Simulation summary

W5Si3-type Si3V5, r2SCAN structure by DFT-r2SCAN => Sharvin conductance per unit area through the (001) plane 0.269 ×10¹⁵ S/m², Sharvin conductance per unit area through the (100) plane 0.273 ×10¹⁵ S/m², Sharvin conductance per unit area through the (110) plane 0.286 ×10¹⁵ S/m², Sharvin conductance per unit area through the (101) plane 0.282 ×10¹⁵ S/m², Sharvin conductance per unit area through the (111) plane 0.286 ×10¹⁵ S/m²
Al2CTa3 (space group P4132), r2SCAN structure by r2SCAN+SOC => Sharvin conductance per unit area through the (001) plane 0.203 ×10¹⁵ S/m², Sharvin conductance per unit area through the (110) plane 0.193 ×10¹⁵ S/m², Sharvin conductance per unit area through the (111) plane 0.195 ×10¹⁵ S/m²
C15 Al2Ca (space group Fd-3m) by DFT-PBEsol (remark: not checked against measurements) => Sharvin conductance per unit area through the (001) plane 0.667 ×10¹⁵ S/m², Sharvin conductance per unit area through the (110) plane 0.663 ×10¹⁵ S/m², Sharvin conductance per unit area through the (111) plane 0.617 ×10¹⁵ S/m², mean ballistic G/A, averaged over all planes 0.660 ×10¹⁵ S/m²
Ca2LiSi3 (space group Pnnm), r2SCAN structure, axes c < a < b by LAK => Sharvin conductance per unit area through the (111) plane 0.259 ×10¹⁵ S/m²
BaGe2Ru2 (space group Fddd), r2SCAN structure, axes a < b < c by DFT-HSE06 => Sharvin conductance per unit area through the (111) plane 0.0826 ×10¹⁵ S/m²
CaPtSb (space group Pnma), r2SCAN structure, axes b < a < c by DFT-r2SCAN => Sharvin conductance per unit area through the (001) plane 0.321 ×10¹⁵ S/m², Sharvin conductance per unit area through the (100) plane 0.324 ×10¹⁵ S/m², Sharvin conductance per unit area through the (010) plane 0.515 ×10¹⁵ S/m², Sharvin conductance per unit area through the (110) plane 0.463 ×10¹⁵ S/m², Sharvin conductance per unit area through the (101) plane 0.322 ×10¹⁵ S/m², Sharvin conductance per unit area through the (011) plane 0.475 ×10¹⁵ S/m²
AuScSi (space group P-6m2), r2SCAN structure by r2SCAN+SOC => Sharvin conductance per unit area through the (0001) plane 0.0626 ×10¹⁵ S/m², Sharvin conductance per unit area through the (10-10) plane 0.0670 ×10¹⁵ S/m², Sharvin conductance per unit area through the (11-20) plane 0.0671 ×10¹⁵ S/m², Sharvin conductance per unit area through the (10-11) plane 0.0697 ×10¹⁵ S/m²
LaRe2Si2 (space group Imma), r2SCAN structure, axes a < b < c by DFT-r2SCAN => Sharvin conductance per unit area through the (111) plane 0.273 ×10¹⁵ S/m²
Mg3Ru2 (space group P4132), r2SCAN structure by r2SCAN+SOC => Sharvin conductance per unit area through the (001) plane 0.220 ×10¹⁵ S/m², Sharvin conductance per unit area through the (110) plane 0.230 ×10¹⁵ S/m², Sharvin conductance per unit area through the (111) plane 0.243 ×10¹⁵ S/m²
GeNiY (space group Pnma), r2SCAN structure, axes b < a < c by DFT-HSE06 => Sharvin conductance per unit area through the (111) plane 0.523 ×10¹⁵ S/m²
Hg3Y (space group P63/mmc), r2SCAN structure by r2SCAN+SOC => Sharvin conductance per unit area through the (0001) plane 0.485 ×10¹⁵ S/m², Sharvin conductance per unit area through the (10-10) plane 0.521 ×10¹⁵ S/m², Sharvin conductance per unit area through the (11-20) plane 0.535 ×10¹⁵ S/m², Sharvin conductance per unit area through the (10-11) plane 0.521 ×10¹⁵ S/m²
Ti3Rh5 (space group Pbam), r2SCAN structure, axes c < a < b by DFT-PBEsol => Sharvin conductance per unit area through the (001) plane 0.418 ×10¹⁵ S/m², Sharvin conductance per unit area through the (100) plane 0.367 ×10¹⁵ S/m², Sharvin conductance per unit area through the (010) plane 0.450 ×10¹⁵ S/m², Sharvin conductance per unit area through the (110) plane 0.384 ×10¹⁵ S/m², Sharvin conductance per unit area through the (101) plane 0.387 ×10¹⁵ S/m², Sharvin conductance per unit area through the (011) plane 0.417 ×10¹⁵ S/m²
Cu2LiP2Y (space group P-3m1), r2SCAN structure by DFT-HSE06 (remark: its Fermi surface is small, so slight doping could change this greatly) => Sharvin conductance per unit area through the (0001) plane 0.0501 ×10¹⁵ S/m², Sharvin conductance per unit area through the (10-10) plane 0.0487 ×10¹⁵ S/m², Sharvin conductance per unit area through the (11-20) plane 0.0482 ×10¹⁵ S/m², Sharvin conductance per unit area through the (10-11) plane 0.0483 ×10¹⁵ S/m²
Ni2Sc3Si3 (space group Cmcm), r2SCAN structure, axes a < b < c by LAK => Sharvin conductance per unit area through the (111) plane 0.293 ×10¹⁵ S/m²
BeSiZr (space group P63/mmc), r2SCAN structure by DFT-r2SCAN => Sharvin conductance per unit area through the (0001) plane 0.185 ×10¹⁵ S/m², Sharvin conductance per unit area through the (10-10) plane 0.176 ×10¹⁵ S/m², Sharvin conductance per unit area through the (11-20) plane 0.173 ×10¹⁵ S/m², Sharvin conductance per unit area through the (10-11) plane 0.178 ×10¹⁵ S/m²
L12 ScIr3 (space group Pm-3m), r2SCAN structure by DFT-r2SCAN => Sharvin conductance per unit area through the (001) plane 1.19 ×10¹⁵ S/m², Sharvin conductance per unit area through the (110) plane 1.19 ×10¹⁵ S/m², Sharvin conductance per unit area through the (111) plane 1.18 ×10¹⁵ S/m²
AlMg3Pt2 (space group Fd-3m), r2SCAN structure by LAK => Sharvin conductance per unit area through the (001) plane 0.411 ×10¹⁵ S/m², Sharvin conductance per unit area through the (110) plane 0.428 ×10¹⁵ S/m², Sharvin conductance per unit area through the (111) plane 0.413 ×10¹⁵ S/m²
beta-ZrSi (space group Cmcm), r2SCAN structure, axes c < a < b by DFT-PBEsol => Sharvin conductance per unit area through the (001) plane 0.351 ×10¹⁵ S/m², Sharvin conductance per unit area through the (100) plane 0.310 ×10¹⁵ S/m², Sharvin conductance per unit area through the (010) plane 0.307 ×10¹⁵ S/m², Sharvin conductance per unit area through the (110) plane 0.316 ×10¹⁵ S/m², Sharvin conductance per unit area through the (101) plane 0.307 ×10¹⁵ S/m², Sharvin conductance per unit area through the (011) plane 0.354 ×10¹⁵ S/m²
Hg2Rh (space group P4/mmm), r2SCAN structure by DFT-r2SCAN => Sharvin conductance per unit area through the (001) plane 0.490 ×10¹⁵ S/m², Sharvin conductance per unit area through the (100) plane 0.446 ×10¹⁵ S/m², Sharvin conductance per unit area through the (110) plane 0.565 ×10¹⁵ S/m², Sharvin conductance per unit area through the (101) plane 0.449 ×10¹⁵ S/m², Sharvin conductance per unit area through the (111) plane 0.430 ×10¹⁵ S/m²
BNi (space group Cmcm) by TASK (remark: not checked against measurements) => Sharvin conductance per unit area through the (001) plane 0.859 ×10¹⁵ S/m², Sharvin conductance per unit area through the (100) plane 0.596 ×10¹⁵ S/m², Sharvin conductance per unit area through the (010) plane 0.724 ×10¹⁵ S/m², Sharvin conductance per unit area through the (110) plane 0.619 ×10¹⁵ S/m², Sharvin conductance per unit area through the (101) plane 0.694 ×10¹⁵ S/m², Sharvin conductance per unit area through the (011) plane 0.809 ×10¹⁵ S/m²
Nb5Se4 (space group I4/m), r2SCAN structure by DFT-HSE06 => Sharvin conductance per unit area through the (001) plane 0.420 ×10¹⁵ S/m², Sharvin conductance per unit area through the (100) plane 0.269 ×10¹⁵ S/m², Sharvin conductance per unit area through the (110) plane 0.264 ×10¹⁵ S/m², Sharvin conductance per unit area through the (101) plane 0.411 ×10¹⁵ S/m², Sharvin conductance per unit area through the (111) plane 0.399 ×10¹⁵ S/m²
Mg2Ni3P (space group R-3m) by DFT-PBEsol (remark: not checked against measurements) => Sharvin conductance per unit area through the (0001) plane 1.02 ×10¹⁵ S/m², Sharvin conductance per unit area through the (10-10) plane 0.553 ×10¹⁵ S/m², Sharvin conductance per unit area through the (11-20) plane 0.544 ×10¹⁵ S/m², Sharvin conductance per unit area through the (10-11) plane 0.603 ×10¹⁵ S/m², mean ballistic G/A, averaged over all planes 0.730 ×10¹⁵ S/m²
C54 Ge2Ti (space group Fddd), with a the shortest axis and c the longest by RPBE (remark: not checked against measurements) => Sharvin conductance per unit area through the (001) plane 0.469 ×10¹⁵ S/m², Sharvin conductance per unit area through the (100) plane 0.563 ×10¹⁵ S/m², Sharvin conductance per unit area through the (010) plane 0.487 ×10¹⁵ S/m², Sharvin conductance per unit area through the (110) plane 0.543 ×10¹⁵ S/m², Sharvin conductance per unit area through the (101) plane 0.533 ×10¹⁵ S/m², Sharvin conductance per unit area through the (011) plane 0.518 ×10¹⁵ S/m²
Na2Ca2Ta3O10 (space group I4/mmm), r2SCAN structure by DFT-r2SCAN => Sharvin conductance per unit area through the (001) plane 0.00127 ×10¹⁵ S/m², Sharvin conductance per unit area through the (100) plane 0.189 ×10¹⁵ S/m², Sharvin conductance per unit area through the (110) plane 0.193 ×10¹⁵ S/m², Sharvin conductance per unit area through the (101) plane 0.187 ×10¹⁵ S/m², Sharvin conductance per unit area through the (111) plane 0.192 ×10¹⁵ S/m²
CaPd5 (space group P6/mmm), r2SCAN structure by DFT-PBEsol => Sharvin conductance per unit area through the (0001) plane 0.916 ×10¹⁵ S/m², Sharvin conductance per unit area through the (10-10) plane 0.634 ×10¹⁵ S/m², Sharvin conductance per unit area through the (11-20) plane 0.650 ×10¹⁵ S/m², Sharvin conductance per unit area through the (10-11) plane 0.882 ×10¹⁵ S/m²
CuS2 (space group Pnnm) by DFT-r2SCAN (remark: not checked against measurements) => Sharvin conductance per unit area through the (001) plane 0.584 ×10¹⁵ S/m², Sharvin conductance per unit area through the (100) plane 0.711 ×10¹⁵ S/m², Sharvin conductance per unit area through the (010) plane 0.492 ×10¹⁵ S/m², Sharvin conductance per unit area through the (110) plane 0.664 ×10¹⁵ S/m², Sharvin conductance per unit area through the (101) plane 0.614 ×10¹⁵ S/m², Sharvin conductance per unit area through the (011) plane 0.583 ×10¹⁵ S/m²
WC-type TeZr, r2SCAN structure by LAK (remark: its Fermi surface is small, so slight doping could change this greatly) => Sharvin conductance per unit area through the (0001) plane 0.0500 ×10¹⁵ S/m², Sharvin conductance per unit area through the (10-10) plane 0.0416 ×10¹⁵ S/m², Sharvin conductance per unit area through the (11-20) plane 0.0419 ×10¹⁵ S/m², Sharvin conductance per unit area through the (10-11) plane 0.0502 ×10¹⁵ S/m²
Ag3Ga8Y3 (space group Immm), r2SCAN structure, axes a < b < c by DFT-PBEsol => Sharvin conductance per unit area through the (111) plane 0.244 ×10¹⁵ S/m²
Ni3Sb (space group Pmmn), r2SCAN structure, axes a < c < b by DFT-r2SCAN => Sharvin conductance per unit area through the (111) plane 0.896 ×10¹⁵ S/m²
B2 AlRh (space group Pm-3m), r2SCAN structure by DFT-r2SCAN => Sharvin conductance per unit area through the (001) plane 0.470 ×10¹⁵ S/m², Sharvin conductance per unit area through the (110) plane 0.413 ×10¹⁵ S/m², Sharvin conductance per unit area through the (111) plane 0.420 ×10¹⁵ S/m²
Au3In (space group Pmmn), with the a axis shorter than b by DFT-PBEsol (remark: not checked against measurements) => Sharvin conductance per unit area through the (001) plane 0.717 ×10¹⁵ S/m², Sharvin conductance per unit area through the (100) plane 0.846 ×10¹⁵ S/m², Sharvin conductance per unit area through the (010) plane 0.811 ×10¹⁵ S/m², Sharvin conductance per unit area through the (110) plane 0.850 ×10¹⁵ S/m², Sharvin conductance per unit area through the (101) plane 0.809 ×10¹⁵ S/m², Sharvin conductance per unit area through the (011) plane 0.774 ×10¹⁵ S/m²
NbPV (space group Pnma), r2SCAN structure, axes b < a < c by r2SCAN+SOC => Sharvin conductance per unit area through the (111) plane 0.629 ×10¹⁵ S/m²